## a-InGaZnO (In:Ga:Zn = 1:3:2), O atom (bonded to 2 Ga and 2 Zn; 3.57 Å from the defect) at an O vacancy (charge +2; the missing O was bonded to 2 In and 1 Ga; nearest metals Ga at 2.0 Å, Ga at 2.4 Å, In at 2.4 Å, In at 3.0 Å and Ga at 3.0 Å)
r2SCAN results
remark: such values missed their lab check; a learned potential made the glass; includes a lasting rearrangement of the glass
¹⁷O quadrupole coupling constant (C_Q): 2.01 MHz
EFG tensor asymmetry: 0.56